## the gas-phase reaction Co(C2Me2)(CO)2(NO) → Co(C2Me2)(CO)(NO) + CO, C2Me2: 2-butyne
a collision-limit estimate on PBE0-D3(BJ) results
remark: not checked against measurements; the functionals disagree widely
log10 of the upper limit to the high-pressure-limit rate constant (s⁻¹) at 200 °C: 10.1
log10 of the upper limit to the high-pressure-limit rate constant (s⁻¹) at 300 °C: 11.3
log10 of the upper limit to the high-pressure-limit rate constant (s⁻¹) at 400 °C: 12.2

## gas-phase reaction FeI3 → FeI2 + I
a collision-limit estimate on CCSD(T)//PBE0-D3(BJ) results
remark: not checked against measurements; a large T1 diagnostic
log10 of the upper limit to the high-pressure-limit rate constant (s⁻¹) at 200 °C: -0.4
log10 of the upper limit to the high-pressure-limit rate constant (s⁻¹) at 300 °C: 2.5
log10 of the upper limit to the high-pressure-limit rate constant (s⁻¹) at 400 °C: 4.4

## the gas-phase reaction SnMe(NH2)3 → SnMe(NH2)2 + NH2
a collision-limit estimate on r2SCAN-D4//PBE0-D3(BJ) results
remark: not checked against measurements
log10 of the upper limit to the high-pressure-limit rate constant (s⁻¹) at 200 °C: -12.3
log10 of the upper limit to the high-pressure-limit rate constant (s⁻¹) at 300 °C: -6.9
log10 of the upper limit to the high-pressure-limit rate constant (s⁻¹) at 400 °C: -3.2

## the gas-phase reaction Ru(MeCp)2 → Ru(MeCp) + MeCp
a collision-limit estimate on CCSD(T)//PBE0-D3(BJ) results
remark: not checked against measurements
log10 of the upper limit to the high-pressure-limit rate constant (s⁻¹) at 200 °C: -44.8
log10 of the upper limit to the high-pressure-limit rate constant (s⁻¹) at 300 °C: -33.2
log10 of the upper limit to the high-pressure-limit rate constant (s⁻¹) at 400 °C: -25.0

## the gas-phase reaction [RhCl(PF3)2]2 → 2 RhCl(PF3)2
a collision-limit estimate on r2SCAN-D4//PBE0-D3(BJ) results
remark: not checked against measurements
log10 of the upper limit to the high-pressure-limit rate constant (s⁻¹) at 200 °C: -2.8
log10 of the upper limit to the high-pressure-limit rate constant (s⁻¹) at 300 °C: 1.4
log10 of the upper limit to the high-pressure-limit rate constant (s⁻¹) at 400 °C: 4.4

## gas-phase reaction ZnH(SiH3) → ZnH + SiH3
a collision-limit estimate on PBE0-D3(BJ) results
remark: not checked against measurements
log10 of the upper limit to the high-pressure-limit rate constant (s⁻¹) at 200 °C: -13.2
log10 of the upper limit to the high-pressure-limit rate constant (s⁻¹) at 300 °C: -7.9
log10 of the upper limit to the high-pressure-limit rate constant (s⁻¹) at 400 °C: -4.2

## gas-phase reaction As(SH)3 → As(SH)2 + SH
a collision-limit estimate on PBE0-D3(BJ) results
remark: not checked against measurements
log10 of the upper limit to the high-pressure-limit rate constant (s⁻¹) at 200 °C: -8.4
log10 of the upper limit to the high-pressure-limit rate constant (s⁻¹) at 300 °C: -3.8
log10 of the upper limit to the high-pressure-limit rate constant (s⁻¹) at 400 °C: -0.6

## gas-phase reaction GeFCl3 → GeFCl2 + Cl
a collision-limit estimate on ωB97M-V//PBE0-D3(BJ) results
remark: not checked against measurements
log10 of the upper limit to the high-pressure-limit rate constant (s⁻¹) at 200 °C: -23.6
log10 of the upper limit to the high-pressure-limit rate constant (s⁻¹) at 300 °C: -16.5
log10 of the upper limit to the high-pressure-limit rate constant (s⁻¹) at 400 °C: -11.4

## the gas-phase reaction SnCpMe3 → SnMe3 + Cp
a collision-limit estimate on PBE0-D3(BJ) results
remark: not checked against measurements
log10 of the upper limit to the high-pressure-limit rate constant (s⁻¹) at 200 °C: -6.8
log10 of the upper limit to the high-pressure-limit rate constant (s⁻¹) at 300 °C: -2.3
log10 of the upper limit to the high-pressure-limit rate constant (s⁻¹) at 400 °C: 0.9

## the gas-phase reaction [LiF]2 → 2 LiF
a collision-limit estimate on r2SCAN-D4//PBE0-D3(BJ) results
remark: not checked against measurements
log10 of the upper limit to the high-pressure-limit rate constant (s⁻¹) at 200 °C: -11.0
log10 of the upper limit to the high-pressure-limit rate constant (s⁻¹) at 300 °C: -6.2
log10 of the upper limit to the high-pressure-limit rate constant (s⁻¹) at 400 °C: -2.8

## gas-phase reaction PCl2(NEt2) → PCl2 + NEt2
a collision-limit estimate on r2SCAN-D4//PBE0-D3(BJ) results
remark: not checked against measurements
log10 of the upper limit to the high-pressure-limit rate constant (s⁻¹) at 200 °C: -10.1
log10 of the upper limit to the high-pressure-limit rate constant (s⁻¹) at 300 °C: -4.9
log10 of the upper limit to the high-pressure-limit rate constant (s⁻¹) at 400 °C: -1.3

## gas-phase reaction AlMe2Cl(CO) → AlMe2Cl + CO
a collision-limit estimate on r2SCAN-D4//PBE0-D3(BJ) results
remark: not checked against measurements
log10 of the upper limit to the high-pressure-limit rate constant (s⁻¹) at 200 °C: 12.8

## gas-phase reaction TaO(OEt)3 → TaO(OEt)2 + OEt
a collision-limit estimate on PBE0-D3(BJ) results
remark: not checked against measurements
log10 of the upper limit to the high-pressure-limit rate constant (s⁻¹) at 200 °C: -30.6
log10 of the upper limit to the high-pressure-limit rate constant (s⁻¹) at 300 °C: -21.8
log10 of the upper limit to the high-pressure-limit rate constant (s⁻¹) at 400 °C: -15.6

## gas-phase reaction SnCl4(NMe3) → SnCl4 + NMe3
a collision-limit estimate on CCSD(T)//PBE0-D3(BJ) results
remark: not checked against measurements
log10 of the upper limit to the high-pressure-limit rate constant (s⁻¹) at 200 °C: 10.0
log10 of the upper limit to the high-pressure-limit rate constant (s⁻¹) at 300 °C: 11.5
log10 of the upper limit to the high-pressure-limit rate constant (s⁻¹) at 400 °C: 12.5

## gas-phase reaction NbF5 → NbF4 + F
a collision-limit estimate on ωB97M-V//PBE0-D3(BJ) results
remark: not checked against measurements
log10 of the upper limit to the high-pressure-limit rate constant (s⁻¹) at 200 °C: -38.3
log10 of the upper limit to the high-pressure-limit rate constant (s⁻¹) at 300 °C: -28.5
log10 of the upper limit to the high-pressure-limit rate constant (s⁻¹) at 400 °C: -21.6

## gas-phase reaction AlMe(NH2)2 → Al(NH2)2 + Me
a collision-limit estimate on CCSD(T)//PBE0-D3(BJ) results
remark: not checked against measurements
log10 of the upper limit to the high-pressure-limit rate constant (s⁻¹) at 200 °C: -20.9
log10 of the upper limit to the high-pressure-limit rate constant (s⁻¹) at 300 °C: -14.1
log10 of the upper limit to the high-pressure-limit rate constant (s⁻¹) at 400 °C: -9.3

## gas-phase reaction [AlH2(SMe)]2 → 2 AlH2(SMe)
a collision-limit estimate on ωB97M(2)//PBE0-D3(BJ) results
remark: not checked against measurements
log10 of the upper limit to the high-pressure-limit rate constant (s⁻¹) at 200 °C: -0.4
log10 of the upper limit to the high-pressure-limit rate constant (s⁻¹) at 300 °C: 3.0
log10 of the upper limit to the high-pressure-limit rate constant (s⁻¹) at 400 °C: 5.4

## gas-phase reaction GeMe3(NEtMe) → GeMe2(NEtMe) + Me
a collision-limit estimate on PBE0-D3(BJ) results
remark: not checked against measurements
log10 of the upper limit to the high-pressure-limit rate constant (s⁻¹) at 200 °C: -15.7
log10 of the upper limit to the high-pressure-limit rate constant (s⁻¹) at 300 °C: -9.8
log10 of the upper limit to the high-pressure-limit rate constant (s⁻¹) at 400 °C: -5.6

## gas-phase reaction TaCl(NMe2)4 → TaCl(NMe2)3 + NMe2
a collision-limit estimate on ωB97M-V//PBE0-D3(BJ) results
remark: not checked against measurements
log10 of the upper limit to the high-pressure-limit rate constant (s⁻¹) at 200 °C: -11.5
log10 of the upper limit to the high-pressure-limit rate constant (s⁻¹) at 300 °C: -6.0
log10 of the upper limit to the high-pressure-limit rate constant (s⁻¹) at 400 °C: -2.2

## the gas-phase reaction Co(acac)(C2H4)2 → Co(C2H4)2 + acac, acac: acetylacetonato
a collision-limit estimate on ωB97M-V//PBE0-D3(BJ) results
remark: not checked against measurements; a ground state's spin is unsure; spin-contaminated
log10 of the upper limit to the high-pressure-limit rate constant (s⁻¹) at 200 °C: -18.0
log10 of the upper limit to the high-pressure-limit rate constant (s⁻¹) at 300 °C: -11.5
log10 of the upper limit to the high-pressure-limit rate constant (s⁻¹) at 400 °C: -6.9

## gas-phase reaction [In(NCO)3]2 → 2 In(NCO)3
a collision-limit estimate on ωB97M-V//PBE0-D3(BJ) results
remark: not checked against measurements
log10 of the upper limit to the high-pressure-limit rate constant (s⁻¹) at 200 °C: -0.5
log10 of the upper limit to the high-pressure-limit rate constant (s⁻¹) at 300 °C: 2.9
log10 of the upper limit to the high-pressure-limit rate constant (s⁻¹) at 400 °C: 5.2

## gas-phase reaction [GaH2(SMe)]2 → 2 GaH2(SMe)
a collision-limit estimate on ωB97M-V//PBE0-D3(BJ) results
remark: not checked against measurements
log10 of the upper limit to the high-pressure-limit rate constant (s⁻¹) at 200 °C: 3.5
log10 of the upper limit to the high-pressure-limit rate constant (s⁻¹) at 300 °C: 6.2
log10 of the upper limit to the high-pressure-limit rate constant (s⁻¹) at 400 °C: 8.1

## the gas-phase reaction GeMe3I → GeMe3 + I
a collision-limit estimate on CCSD(T)//PBE0-D3(BJ) results
remark: not checked against measurements
log10 of the upper limit to the high-pressure-limit rate constant (s⁻¹) at 200 °C: -17.4
log10 of the upper limit to the high-pressure-limit rate constant (s⁻¹) at 300 °C: -11.5
log10 of the upper limit to the high-pressure-limit rate constant (s⁻¹) at 400 °C: -7.3

## the gas-phase reaction Zr(CH2SiMe3)Cl3 → ZrCl3 + CH2SiMe3
a collision-limit estimate on r2SCAN-D4//PBE0-D3(BJ) results
remark: not checked against measurements
log10 of the upper limit to the high-pressure-limit rate constant (s⁻¹) at 200 °C: -12.5
log10 of the upper limit to the high-pressure-limit rate constant (s⁻¹) at 300 °C: -6.9
log10 of the upper limit to the high-pressure-limit rate constant (s⁻¹) at 400 °C: -2.9

## the gas-phase reaction TiCp2Br2 → TiCp2Br + Br
a collision-limit estimate on r2SCAN-D4//PBE0-D3(BJ) results
remark: not checked against measurements
log10 of the upper limit to the high-pressure-limit rate constant (s⁻¹) at 200 °C: -11.2
log10 of the upper limit to the high-pressure-limit rate constant (s⁻¹) at 300 °C: -6.2
log10 of the upper limit to the high-pressure-limit rate constant (s⁻¹) at 400 °C: -2.7

## gas-phase reaction NbCl5 → NbCl4 + Cl
a collision-limit estimate on CCSD(T)//PBE0-D3(BJ) results
remark: not checked against measurements
log10 of the upper limit to the high-pressure-limit rate constant (s⁻¹) at 200 °C: -12.7
log10 of the upper limit to the high-pressure-limit rate constant (s⁻¹) at 300 °C: -7.5
log10 of the upper limit to the high-pressure-limit rate constant (s⁻¹) at 400 °C: -3.8

## the gas-phase reaction [InH2(NMe2)]2 → 2 InH2(NMe2)
a collision-limit estimate on CCSD(T)//PBE0-D3(BJ) results
remark: not checked against measurements
log10 of the upper limit to the high-pressure-limit rate constant (s⁻¹) at 200 °C: -3.2
log10 of the upper limit to the high-pressure-limit rate constant (s⁻¹) at 300 °C: 0.8
log10 of the upper limit to the high-pressure-limit rate constant (s⁻¹) at 400 °C: 3.5

## gas-phase reaction TaI3 → TaI2 + I
a collision-limit estimate on ωB97M(2)//PBE0-D3(BJ) results
remark: not checked against measurements; a ground state's spin is unsure
log10 of the upper limit to the high-pressure-limit rate constant (s⁻¹) at 200 °C: -20.1
log10 of the upper limit to the high-pressure-limit rate constant (s⁻¹) at 300 °C: -13.9
log10 of the upper limit to the high-pressure-limit rate constant (s⁻¹) at 400 °C: -9.5

## gas-phase reaction P(NHMe)3 → P(NHMe)2 + NHMe
a collision-limit estimate on CCSD(T)//PBE0-D3(BJ) results
remark: not checked against measurements
log10 of the upper limit to the high-pressure-limit rate constant (s⁻¹) at 200 °C: -15.7
log10 of the upper limit to the high-pressure-limit rate constant (s⁻¹) at 300 °C: -9.5
log10 of the upper limit to the high-pressure-limit rate constant (s⁻¹) at 400 °C: -5.2

## the gas-phase reaction RhCp(CO)(PH3) → RhCp(CO) + PH3
a collision-limit estimate on PBE0-D3(BJ) results
remark: not checked against measurements; a ground state's spin is unsure
log10 of the upper limit to the high-pressure-limit rate constant (s⁻¹) at 200 °C: -4.5
log10 of the upper limit to the high-pressure-limit rate constant (s⁻¹) at 300 °C: -0.6
log10 of the upper limit to the high-pressure-limit rate constant (s⁻¹) at 400 °C: 2.2

## the gas-phase reaction AlH3 → AlH2 + H
a collision-limit estimate on PBE0-D3(BJ) results
remark: not checked against measurements
log10 of the upper limit to the high-pressure-limit rate constant (s⁻¹) at 200 °C: -19.8
log10 of the upper limit to the high-pressure-limit rate constant (s⁻¹) at 300 °C: -13.4
log10 of the upper limit to the high-pressure-limit rate constant (s⁻¹) at 400 °C: -8.9

## gas-phase reaction TeMe(SiMe3) → TeMe + SiMe3
a collision-limit estimate on PBE0-D3(BJ) results
remark: not checked against measurements; spin-orbit coupling is treated only roughly
log10 of the upper limit to the high-pressure-limit rate constant (s⁻¹) at 200 °C: -11.8
log10 of the upper limit to the high-pressure-limit rate constant (s⁻¹) at 300 °C: -6.6
log10 of the upper limit to the high-pressure-limit rate constant (s⁻¹) at 400 °C: -2.9